Within r2SCAN+D4, CdSiN2 (space group I-42d) (at 6 GPa) is found to have a mean atomic volume of 11.4 Å^3/atom. Tl4SiGe3P4 (space group Cm) was studied in DFT (PBEsol), where its average DOS within approximately ±0.4 eV of the Fermi level equals 0.066 states/eV per atom, its G_Hill equals 31.87 GPa, its Young's modulus (Voigt–Reuss–Hill average) equals 80.78 GPa, its ν_VRH equals 0.267, its polycrystalline P-wave velocity equals 3.936 km s⁻¹ and its vt (polycrystal) equals 2.218 km s⁻¹. Within DFT (PBEsol), PtRh2DyB (space group P4/mmm) is found to have an average DOS within approximately ±0.2 eV of the Fermi level of 1.620 states/eV per atom, a near-EF spin polarization of -90.66 % and a max. atomic spin moment ms of 4.831 μ_B. ordered MnS0.75Te0.25 (space group Cm) was studied in PET-OMat-S (machine-learned potential) (remark: not the ground state), where its G_Hill equals 12.99 GPa, its Young's modulus (Voigt–Reuss–Hill average) equals 35.07 GPa, its ν_VRH equals 0.349, its polycrystalline P-wave velocity equals 3.859 km s⁻¹, its vt (polycrystal) equals 1.857 km s⁻¹ and its Debye characteristic temperature from elastic data equals 214.2 K. Hf3CO2 (space group Immm) (biaxially strained by -1% in the (001) plane) was studied in mBEEF, where its average DOS within approximately ±0.2 eV of the Fermi level equals 0.274 states/eV per atom. AuZrBeLi (space group F-43m) was studied in PBEsol on HSE06 bands+SOC, where its directionally averaged electron mobility at room temperature equals 74.85 cm2/V·s and its Tr(μh)/3 at room temperature equals 31.73 cm2/V·s. Within r2SCAN meta-GGA, In2Al5As4Bi3 (space group R3m) (under uniaxial strain of -1.6% in the [1-100] direction) is found to have a ΔE vs. the undeformed cell of 1.717 meV per atom and a σ (uniaxial, tension positive) of -1.208 GPa. Sc2SbAsO6 (space group R3m) (+0.8% biaxial strain in the (10-10) plane) was studied in r2SCAN meta-GGA, where its mean atomic volume equals 14.8 Å^3/atom. Within DFT (PBEsol), IrAuO2 (space group P63/mmc) is found to have a mean atomic volume of 13.0 Å^3/atom. Within LAK, Zn5Cd3S5Se3 (space group P3m1) (at the lattice parameters of Mg3Zn5S5Se3) is found to have a calculated VBM–CBM gap of 2.09 eV. Within DFT-LDA, WV4Hf (space group F-43m) is found to have an average DOS within approximately ±0.2 eV of the Fermi level of 1.551 states/eV per atom. Au5Mn (space group P-62m) (+6.75% [0001]/[1-100] shear strain) was studied in r2SCAN meta-GGA, where its average DOS within approximately ±0.2 eV of the Fermi level equals 0.332 states/eV per atom, its near-EF spin polarization equals -19.10 %, its max. atomic spin moment ms equals 4.424 μ_B, its ΔE vs. the undeformed cell equals 6.219 meV per atom and its stress in shear equals 1.688 GPa.